DFT results

Within LDA, TiCl4 (space group P2/c) (remark: doubtful) is found to have a hole mass (harmonic mean over directions) of 0.983 m_e.
SrZnF$_{4}$ (space group No. 123) was studied in PBEsol+D3(BJ) (remark: doubtful), where its hole mass (harmonic mean over directions) equals 1.786 m_e.
ZrSnSe$_{2}$S$_{2}$ (space group No. 156) (SL with (m, n) = (2, 2)) was studied in LDA, where its hole mass (harmonic mean over directions) equals 0.297 m_e.
Within PBEsol, BiTeF (space group No. 186) is found to have a hole mass (harmonic mean over directions) of 0.462 m_e.
PbCdSeS (space group No. 160) was studied in r²SCAN, where its hole mass (harmonic mean over directions) equals 0.511 m_e.
CsSnClBr$_{2}$ (space group No. 47) was studied in AM05, where its hole mass (harmonic mean over directions) equals 0.391 m_e.
Within PBEsol, ordered ZnAl$_{0.5}$In$_{0.5}$PS (space group No. 160) (SL with (m, n) = (1, 1)) is found to have a hole mass (harmonic mean over directions) of 0.291 m_e.